Computed values

1. Be2 S1 Se1 (space group P-4m2): r2SCAN0 (remark: doubtful: it includes the strain energy of another functional's geometry) energy of mixing from BeSe and BeS in the F-43m structure 15.78 meV/atom